SrCd5O6 in C2/m, #12
functional: HSE06
mean Cd–neighbor distance (6 nearest neighbors): 2.372 Å

Sr4CaCdO6 in C2/m
functional: HSE06
mean Cd–neighbor distance (6 nearest neighbors): 2.454 Å
mean Ca–neighbor distance (6 nearest neighbors): 2.442 Å

Mg2CdHgTe4 in Pm
functional: HSE06
mean Cd–neighbor distance (6 nearest neighbors): 3.022 Å
mean Hg–neighbor distance (6 nearest neighbors): 3.004 Å